With r2SCAN, we obtain for Sc3BeB5 in P-62m a magnetic moment of 0.00 μ_B/atom.
With r2SCAN, we obtain for ScZr4N4 in I4/m a magnetic moment of 0.00 μ_B/atom.
Calculations on Si2CN4 in P63/m with r²SCAN+rVV10 yield a magnetic moment of 0.00 μ_B/atom.
With r²SCANh, we obtain for Si16BC14N in Pmm2 a magnetic moment of 0.00 μ_B/atom.
With r2SCAN, we obtain for rhombohedral BaTiO3 in R3m a magnetic moment of 0.00 μ_B/atom.
Calculations on CoF2 in Pa-3 with r2SCAN yield a magnetic moment of 0.00 μ_B/atom.
With r2SCAN, we obtain for ScMg9N2 in R3m a magnetic moment of 0.00 μ_B/atom.
Calculations on Pt3Cu2Al2 in I4/mmm with PBEsol yield a magnetic moment of 0.00 μ_B/atom.
With r²SCAN+U, we obtain for WMoO4 in P-6m2 a magnetic moment of 0.00 μ_B/atom.
Calculations on ThNiCuSi2 in I-4m2 with PBEsol yield a magnetic moment of 0.00 μ_B/atom.
With r2SCAN, we obtain for YInTeSe in R3m a magnetic moment of 0.00 μ_B/atom.
With r²SCAN+rVV10, we obtain for InSn4Sb7 in P21/m a magnetic moment of 0.00 μ_B/atom.
With r2SCAN, we obtain for Mg2NiIrO6 in P21/c a magnetic moment of 0.10 μ_B/atom.
Calculations on CrF2 in P21/c with HSE06 yield a magnetic moment of 0.00 μ_B/atom.
Calculations on LiNbO3-type ZnTiO3 with r²SCAN+U yield a magnetic moment of 0.00 μ_B/atom.
With r²SCAN+rVV10, we obtain for Mo4C15O3N4Cl8 in Amm2 a magnetic moment of 0.00 μ_B/atom.
Calculations on RuBeSi in Fdd2 with r2SCAN yield a magnetic moment of 0.00 μ_B/atom.
Calculations on GaN in P63cm with r2SCAN yield a magnetic moment of 0.00 μ_B/atom.
Calculations on Cs2AgSbTe4 in Fddd with r2SCAN yield a magnetic moment of 0.00 μ_B/atom.
Calculations on Ti3Cr4C7 in R-3m with PBEsol yield a magnetic moment of 0.00 μ_B/atom.
With r²SCAN+rVV10, we obtain for BaPdP in P21/c a magnetic moment of 0.00 μ_B/atom.
Calculations on Pt6SbAsTe2 in P21/m with r²SCAN+D4 yield a magnetic moment of 0.00 μ_B/atom.
Calculations on MgMnB4 in Pbam with HSE06 (remark: the magnetic order is undecided) yield a magnetic moment of 0.00 μ_B/atom.
With r2SCAN, we obtain for Be3Sn2P4Se in P1 a magnetic moment of 0.00 μ_B/atom.
Calculations on SrCa3Al2Ge2O12 in R3m with r²SCAN+rVV10 yield a magnetic moment of 0.03 μ_B/atom.
Calculations on Mg2Sc3N4 in R-3m with r2SCAN yield a magnetic moment of 0.00 μ_B/atom.
Calculations on Nb5TcNi2B6 in Cm with r2SCAN yield a magnetic moment of 0.00 μ_B/atom.
Calculations on In8GeO8 in Fm-3m with PBEsol yield a magnetic moment of 0.00 μ_B/atom.
With r2SCAN, we obtain for Au5Si3 in P2/m a magnetic moment of 0.00 μ_B/atom.
With r²SCAN+U, we obtain for LaNiO2(O2) in P-1 a magnetic moment of 0.00 μ_B/atom.
Calculations on PdGeSe in Pca21 with r2SCAN yield a magnetic moment of 0.00 μ_B/atom.
Calculations on β-ReO2 with PBEsol yield a magnetic moment of 0.00 μ_B/atom.